Relaxed structures from a DFT study of Nb on W's site at the 1/2⟨111⟩ edge dislocation in W (Im-3m)

They can include metastable forms and reference structures, such as a clean host or a free molecule. Learned potentials proposed many of the starting structures, and made any amorphous part.

The defect in the dipole's cell (NbW608), relaxed in PBEsol with the first 428 atoms held:
609
Lattice="39.8148 0 0 0.4843 31.2347 -2.5757 0 0 7.7272" pbc="T T T"
W 19.298 15.622 -1.289
W 0.711 15.689 -1.291
W 3.355 15.82 -1.294
W 16.659 15.759 -1.286
W 6.01 15.929 -1.294
W 14.012 15.882 -1.284
W 8.679 15.984 -1.291
W 11.351 15.967 -1.287
W 0.592 20.234 -1.29
W 3.272 20.339 -1.292
W 16.762 20.297 -1.286
W 5.967 20.417 -1.292
W 11.377 20.444 -1.288
W 14.076 20.389 -1.286
W 8.672 20.455 -1.29
W 0.388 24.712 -1.285
W 3.152 24.807 -1.289
W 16.925 24.777 -1.291
W 5.909 24.88 -1.291
W 8.663 24.918 -1.29
W 11.415 24.911 -1.289
W 14.168 24.861 -1.289
W 37.164 28.962 -1.287
W 40.011 29.091 -1.287
W 3.028 29.21 -1.289
W 17.08 29.177 -1.29
W 5.849 29.31 -1.29
W 14.257 29.289 -1.29
W 8.653 29.368 -1.291
W 11.45 29.361 -1.29
W 5.374 9.097 -0.057
W 7.901 9.272 -0.063
W 0.574 0.068 -0.001
W 17.627 0.074 -0.002
W 3.426 0.197 -0.001
W 14.772 0.211 -0.003
W 6.273 0.311 -0.003
W 11.928 0.324 0
W 9.102 0.365 -0.002
W 26.237 4.12 -0.001
W 29.012 4.095 0
W 31.789 4.123 0.001
W 23.455 4.192 0
W 34.573 4.195 0
W 20.657 4.295 0.002
W 37.372 4.295 -0.003
W 0.37 4.408 -0.006
W 17.84 4.415 0.005
W 3.21 4.536 -0.01
W 14.991 4.553 0.006
W 6.105 4.687 -0.01
W 12.079 4.715 -0.001
W 9.093 4.819 0
W 23.569 8.638 -0.002
W 26.292 8.576 -0.002
W 29.019 8.553 -0.001
W 31.748 8.574 0.001
W 34.474 8.634 0.002
W 20.855 8.729 0.001
W 37.193 8.722 -0.002
W 18.154 8.838 0.008
W 39.901 8.827 -0.008
W 2.76 8.949 -0.023
W 15.489 8.968 0.026
W 10.375 9.293 0.041
W 37.052 13.234 0.002
W 21.007 13.252 -0.003
W 18.364 13.384 -0.001
W 39.701 13.363 0
W 2.523 13.502 -0.004
W 15.731 13.528 0.002
W 5.157 13.643 -0.005
W 7.801 13.742 -0.004
W 13.098 13.666 0.002
W 10.452 13.753 0
W 39.592 17.923 -0.003
W 2.43 18.047 -0.005
W 5.097 18.148 -0.005
W 15.82 18.071 0.002
W 7.779 18.21 -0.003
W 10.468 18.217 0
W 13.151 18.166 0.002
W 39.41 22.452 0.003
W 2.308 22.552 -0.002
W 5.031 22.632 -0.004
W 15.933 22.578 -0.001
W 7.758 22.681 -0.003
W 10.486 22.687 -0.001
W 13.212 22.651 0
W 39.164 26.873 0.003
W 2.158 26.983 0
W 16.072 27.02 -0.002
W 4.952 27.076 -0.002
W 7.733 27.134 -0.003
W 10.508 27.145 -0.002
W 13.285 27.104 -0.001
W 21.919 31.124 0
W 36.119 31.087 -0.002
W 38.972 31.217 -0.001
W 12.895 9.13 0.063
W 7.845 6.914 1.249
W 25.276 1.925 1.288
W 28.078 1.872 1.288
W 30.875 1.887 1.288
W 22.458 2.027 1.288
W 33.685 1.962 1.288
W 36.509 2.071 1.286
W 19.623 2.152 1.289
W 39.346 2.193 1.285
W 2.385 2.325 1.284
W 16.77 2.29 1.288
W 13.895 2.44 1.286
W 5.261 2.468 1.286
W 8.141 2.579 1.282
W 11.014 2.568 1.288
W 28.098 6.325 1.287
W 30.85 6.332 1.288
W 22.591 6.436 1.289
W 25.346 6.362 1.287
W 33.605 6.383 1.288
W 19.829 6.534 1.292
W 36.365 6.465 1.286
W 17.058 6.646 1.3
W 39.13 6.564 1.281
W 2.091 6.674 1.271
W 4.908 6.789 1.259
W 14.248 6.765 1.31
W 11.331 6.902 1.325
W 25.418 10.831 1.284
W 28.12 10.79 1.286
W 30.826 10.796 1.288
W 33.528 10.847 1.29
W 22.728 10.913 1.284
W 36.219 10.936 1.29
W 20.054 11.022 1.287
W 38.894 11.047 1.287
W 17.401 11.149 1.293
W 1.731 11.175 1.279
W 4.355 11.326 1.27
W 14.775 11.3 1.302
W 6.958 11.479 1.267
W 9.565 11.543 1.288
W 12.173 11.461 1.306
W 38.766 15.598 1.287
W 1.592 15.734 1.284
W 17.539 15.714 1.289
W 14.896 15.844 1.292
W 4.239 15.86 1.281
W 12.24 15.945 1.29
W 6.899 15.955 1.283
W 9.57 15.986 1.287
W 1.483 20.271 1.284
W 4.169 20.369 1.283
W 6.868 20.435 1.285
W 12.278 20.431 1.289
W 14.973 20.361 1.29
W 9.574 20.457 1.287
W 1.309 24.746 1.289
W 4.072 24.835 1.286
W 15.086 24.836 1.286
W 6.828 24.898 1.285
W 9.58 24.921 1.286
W 12.332 24.899 1.287
W 38.115 29.006 1.289
W 1.141 29.131 1.288
W 18.025 29.135 1.285
W 3.97 29.246 1.286
W 6.786 29.336 1.285
W 12.383 29.343 1.285
W 15.196 29.255 1.286
W 9.586 29.374 1.285
W 3.644 8.994 2.544
W 6.228 9.16 2.504
W 8.746 9.3 2.54
W 18.579 0.028 2.575
W 1.525 0.112 2.575
W 4.377 0.238 2.574
W 15.724 0.166 2.573
W 7.218 0.338 2.571
W 12.874 0.291 2.574
W 10.042 0.362 2.574
W 27.163 4.106 2.575
W 29.937 4.099 2.576
W 32.716 4.143 2.576
W 24.384 4.164 2.575
W 35.505 4.226 2.575
W 21.591 4.258 2.577
W 38.308 4.331 2.572
W 1.313 4.449 2.568
W 18.781 4.373 2.579
W 15.946 4.505 2.583
W 4.167 4.583 2.566
W 7.089 4.737 2.574
W 13.058 4.661 2.581
W 10.076 4.81 2.566
W 24.476 8.614 2.573
W 27.2 8.563 2.574
W 29.928 8.555 2.576
W 32.656 8.59 2.577
W 21.758 8.696 2.575
W 35.381 8.661 2.577
W 19.052 8.8 2.581
W 38.098 8.755 2.572
W 0.982 8.865 2.564
W 16.375 8.921 2.593
W 13.754 9.07 2.625
W 11.222 9.255 2.642
W 35.28 13.158 2.579
W 19.244 13.339 2.574
W 37.936 13.276 2.577
W 0.766 13.408 2.574
W 16.608 13.479 2.577
W 3.401 13.55 2.571
W 13.976 13.623 2.578
W 6.037 13.683 2.571
W 11.336 13.732 2.577
W 8.685 13.758 2.573
W 0.66 17.966 2.572
W 16.705 18.033 2.577
W 3.317 18.084 2.57
W 14.043 18.138 2.578
W 5.99 18.174 2.571
W 8.675 18.219 2.573
W 11.364 18.205 2.576
W 0.498 22.487 2.577
W 16.838 22.548 2.574
W 3.215 22.581 2.572
W 14.12 22.63 2.576
W 5.939 22.653 2.572
W 8.667 22.688 2.573
W 11.395 22.68 2.575
W 40.102 26.911 2.577
W 3.09 27.016 2.574
W 17.005 26.986 2.572
W 5.88 27.1 2.573
W 8.658 27.144 2.573
W 11.433 27.137 2.574
W 14.212 27.08 2.574
W 37.07 31.13 2.574
W 20.015 31.216 2.575
W 3.022 6.712 3.841
W 5.87 6.835 3.829
W 5.223 11.382 3.842
W 7.826 11.514 3.846
W 26.212 1.9 3.864
W 29.01 1.869 3.864
W 31.81 1.906 3.864
W 23.399 1.989 3.863
W 34.625 1.996 3.863
W 20.57 2.109 3.864
W 37.454 2.111 3.861
W 0.48 2.236 3.86
W 17.724 2.243 3.864
W 3.342 2.372 3.86
W 14.856 2.39 3.862
W 6.223 2.512 3.862
W 11.973 2.532 3.86
W 9.099 2.584 3.859
W 26.263 6.345 3.862
W 29.015 6.322 3.863
W 31.768 6.345 3.864
W 23.51 6.408 3.863
W 34.524 6.407 3.863
W 20.75 6.499 3.866
W 37.286 6.497 3.86
W 0.238 6.599 3.854
W 17.984 6.607 3.872
W 15.193 6.724 3.884
W 8.96 6.919 3.85
W 12.319 6.864 3.899
W 26.318 10.813 3.861
W 29.022 10.786 3.862
W 31.728 10.808 3.864
W 23.624 10.882 3.859
W 34.427 10.874 3.866
W 20.943 10.983 3.861
W 37.113 10.971 3.865
W 18.283 11.105 3.866
W 39.78 11.088 3.86
W 2.609 11.222 3.852
W 15.648 11.246 3.874
W 13.041 11.413 3.883
W 10.437 11.53 3.874
W 39.646 15.643 3.862
W 18.419 15.668 3.863
W 2.473 15.778 3.858
W 15.778 15.802 3.867
W 5.124 15.897 3.857
W 13.127 15.916 3.867
W 7.788 15.974 3.86
W 10.46 15.981 3.864
W 39.518 20.195 3.863
W 2.377 20.306 3.859
W 15.868 20.331 3.865
W 5.068 20.395 3.859
W 7.77 20.447 3.861
W 13.178 20.412 3.865
W 10.476 20.453 3.863
W 39.28 24.678 3.868
W 2.231 24.778 3.863
W 16.005 24.808 3.861
W 4.99 24.859 3.861
W 7.746 24.911 3.861
W 10.498 24.919 3.862
W 13.25 24.882 3.862
W 39.063 29.049 3.864
W 18.971 29.092 3.86
W 2.086 29.171 3.863
W 16.137 29.217 3.861
W 4.91 29.28 3.861
W 13.319 29.319 3.861
W 7.72 29.356 3.861
W 10.518 29.371 3.861
W 16.676 0.12 5.149
W 5.325 0.277 5.149
W 13.822 0.253 5.149
W 8.161 0.356 5.148
W 36.438 4.259 5.149
W 39.246 4.369 5.146
W 2.259 4.491 5.142
W 5.133 4.634 5.141
W 11.078 4.768 5.137
W 25.384 8.593 5.149
W 39.001 8.79 5.146
W 1.873 8.905 5.135
W 4.513 9.043 5.108
W 7.064 9.223 5.073
W 20.125 13.295 5.148
W 1.645 13.455 5.149
W 4.278 13.598 5.146
W 6.918 13.717 5.147
W 38.711 17.879 5.149
W 1.544 18.008 5.147
W 4.206 18.118 5.146
W 6.884 18.195 5.147
W 4.122 22.608 5.147
W 6.848 22.669 5.148
W 17.939 26.949 5.147
W 6.806 27.119 5.148
W 9.583 27.148 5.149
W 15.141 27.052 5.149
W 39.438 0.025 5.15
W 2.475 0.155 5.151
W 10.984 0.347 5.151
W 25.311 4.14 5.151
W 28.088 4.098 5.151
W 30.863 4.108 5.152
W 22.524 4.224 5.152
W 33.644 4.167 5.151
W 19.72 4.334 5.154
W 16.896 4.459 5.158
W 14.028 4.606 5.156
W 8.095 4.783 5.159
W 28.11 8.556 5.15
W 30.838 8.562 5.152
W 33.565 8.611 5.153
W 22.663 8.666 5.15
W 36.287 8.69 5.151
W 19.952 8.763 5.154
W 17.263 8.878 5.163
W 14.616 9.017 5.187
W 12.057 9.2 5.225
W 9.556 9.3 5.156
W 36.167 13.195 5.154
W 38.819 13.319 5.152
W 17.486 13.431 5.151
W 14.854 13.577 5.154
W 12.218 13.703 5.154
W 9.568 13.762 5.15
W 17.589 17.992 5.153
W 14.932 18.106 5.154
W 9.572 18.221 5.15
W 12.259 18.189 5.153
W 1.403 22.52 5.151
W 15.027 22.606 5.151
W 9.577 22.69 5.15
W 12.304 22.668 5.151
W 38.225 26.834 5.155
W 1.223 26.947 5.152
W 4.022 27.047 5.15
W 12.358 27.123 5.15
W 35.168 31.045 5.15
W 20.968 31.17 5.151
W 38.021 31.173 5.15
W 27.145 1.883 6.44
W 29.943 1.875 6.44
W 32.746 1.932 6.439
W 24.338 1.955 6.439
W 35.567 2.032 6.438
W 21.515 2.067 6.44
W 18.675 2.197 6.44
W 38.399 2.151 6.436
W 1.431 2.28 6.436
W 15.814 2.339 6.439
W 4.301 2.42 6.437
W 12.933 2.49 6.436
W 7.182 2.55 6.436
W 10.057 2.582 6.439
W 27.181 6.332 6.438
W 29.933 6.325 6.439
W 24.428 6.383 6.439
W 32.686 6.362 6.44
W 35.444 6.435 6.438
W 21.671 6.467 6.441
W 38.208 6.53 6.435
W 1.163 6.636 6.426
W 18.907 6.569 6.446
W 3.961 6.749 6.413
W 6.849 6.882 6.393
W 27.219 10.799 6.437
W 29.924 10.788 6.439
W 32.629 10.825 6.441
W 21.835 10.947 6.436
W 24.52 10.855 6.435
W 35.324 10.903 6.442
W 38.005 11.008 6.439
W 0.849 11.131 6.433
W 19.167 11.063 6.44
W 16.523 11.196 6.447
W 3.483 11.273 6.424
W 6.089 11.435 6.417
W 8.694 11.537 6.429
W 37.886 15.553 6.44
W 16.128 6.685 6.456
W 13.293 6.811 6.466
W 10.273 6.922 6.451
W 13.906 11.357 6.457
W 11.304 11.501 6.455
W 27.299 19.741 -1.301
W 29.908 19.701 -1.281
W 32.517 19.795 -1.268
W 24.698 19.892 -1.304
W 22.079 20.049 -1.296
W 35.12 19.964 -1.275
W 37.75 20.11 -1.284
W 19.432 20.181 -1.29
W 25.296 24.436 -1.317
W 28.274 24.366 -1.272
W 34.626 24.49 -1.264
W 22.466 24.558 -1.306
W 37.431 24.606 -1.277
W 19.688 24.673 -1.296
W 28.533 28.666 -1.289
W 31.409 28.689 -1.286
W 25.653 28.763 -1.285
W 34.29 28.817 -1.287
W 22.775 28.908 -1.289
W 19.918 29.048 -1.291
W 31.721 24.352 -1.242
W 26.556 22.055 -0.068
W 29.023 13.022 -0.001
W 31.712 13.046 0.002
W 23.664 13.138 -0.004
W 26.337 13.056 -0.003
W 34.39 13.122 0.003
W 26.383 17.545 -0.005
W 29.032 17.478 0.001
W 31.682 17.518 0.003
W 34.322 17.637 0.003
W 23.746 17.671 -0.004
W 21.113 17.814 -0.001
W 36.954 17.784 0.001
W 18.473 17.949 0.001
W 29.067 21.954 -0.017
W 23.988 22.23 -0.033
W 34.094 22.192 0.043
W 36.727 22.335 0.015
W 21.338 22.365 -0.014
W 18.645 22.48 -0.004
W 27.491 26.498 0.013
W 30.485 26.457 -0.005
W 24.556 26.644 -0.008
W 33.452 26.599 0.008
W 36.332 26.749 0.007
W 21.695 26.786 -0.009
W 18.874 26.91 -0.005
W 27.609 30.901 -0.001
W 30.435 30.886 0.001
W 24.769 30.996 0.001
W 33.269 30.963 0.001
W 31.553 22.005 0.072
W 25.47 15.329 1.283
W 28.135 15.264 1.286
W 30.808 15.265 1.29
W 33.474 15.342 1.292
W 22.819 15.443 1.283
W 36.125 15.462 1.291
W 20.178 15.577 1.286
W 28.168 19.717 1.274
W 30.781 19.718 1.298
W 25.562 19.835 1.271
W 33.383 19.849 1.306
W 22.954 20 1.277
W 35.993 20.016 1.298
W 20.316 20.139 1.284
W 38.633 20.153 1.29
W 17.654 20.26 1.289
W 29.51 24.343 1.3
W 26.257 24.394 1.252
W 32.707 24.398 1.323
W 23.397 24.521 1.266
W 35.569 24.529 1.308
W 20.61 24.636 1.278
W 38.356 24.643 1.295
W 17.846 24.744 1.283
W 26.613 28.725 1.293
W 29.491 28.664 1.29
W 32.367 28.725 1.289
W 23.732 28.86 1.287
W 35.249 28.866 1.289
W 20.867 29.002 1.285
W 27.389 22.006 2.492
W 24.852 22.18 2.529
W 27.232 13.038 2.573
W 29.92 13.024 2.576
W 24.553 13.106 2.571
W 32.607 13.066 2.578
W 21.891 13.212 2.572
W 27.262 17.512 2.572
W 29.913 17.483 2.578
W 24.623 17.623 2.571
W 32.563 17.552 2.579
W 35.2 17.686 2.578
W 21.991 17.766 2.573
W 37.833 17.832 2.575
W 19.354 17.905 2.576
W 29.878 21.942 2.583
W 32.389 22.066 2.644
W 34.961 22.243 2.608
W 22.226 22.323 2.559
W 19.546 22.443 2.569
W 37.618 22.377 2.586
W 28.501 26.457 2.589
W 31.487 26.496 2.574
W 25.521 26.595 2.568
W 22.643 26.742 2.567
W 34.419 26.652 2.583
W 37.28 26.792 2.582
W 19.812 26.87 2.57
W 28.552 30.885 2.577
W 31.378 30.903 2.578
W 25.717 30.957 2.576
W 34.217 31.001 2.576
W 22.868 31.08 2.577
W 26.433 19.789 3.845
W 23.826 19.946 3.849
W 27.24 24.37 3.814
W 24.339 24.483 3.839
W 26.357 15.3 3.859
W 29.026 15.256 3.863
W 31.698 15.285 3.866
W 23.701 15.402 3.859
W 34.359 15.378 3.868
W 21.058 15.532 3.861
W 37.006 15.507 3.866
W 29.04 19.698 3.855
W 31.648 19.752 3.878
W 34.249 19.907 3.88
W 21.199 20.096 3.858
W 36.87 20.064 3.87
W 18.544 20.221 3.863
W 30.706 24.32 3.895
W 33.676 24.447 3.891
W 21.536 24.597 3.851
W 36.502 24.568 3.879
W 18.766 24.709 3.858
W 27.573 28.687 3.865
W 30.45 28.665 3.869
W 24.691 28.811 3.864
W 33.329 28.769 3.864
W 36.207 28.914 3.865
W 21.82 28.955 3.862
W 28.127 13.027 5.15
W 25.445 13.079 5.148
W 22.777 13.174 5.147
W 28.147 17.49 5.149
W 25.501 17.578 5.146
W 22.869 17.719 5.148
Nb 28.247 21.994 5.093
W 25.708 22.118 5.087
W 23.116 22.277 5.127
W 20.444 22.405 5.143
W 17.743 22.514 5.149
W 26.496 26.547 5.149
W 23.596 26.695 5.143
W 20.752 26.829 5.145
W 30.816 13.031 5.152
W 33.499 13.092 5.154
W 30.799 17.494 5.154
W 33.443 17.592 5.154
W 36.076 17.736 5.153
W 20.234 17.86 5.151
W 30.726 21.945 5.2
W 33.233 22.135 5.209
W 35.842 22.291 5.174
W 38.512 22.415 5.158
W 29.492 26.431 5.154
W 32.476 26.545 5.158
W 35.379 26.703 5.16
W 26.664 30.924 5.151
W 29.493 30.879 5.152
W 32.322 30.929 5.153
W 23.819 31.036 5.153
W 27.246 15.278 6.436
W 29.917 15.257 6.44
W 32.587 15.309 6.443
W 24.585 15.365 6.435
W 35.242 15.419 6.443
W 21.938 15.486 6.436
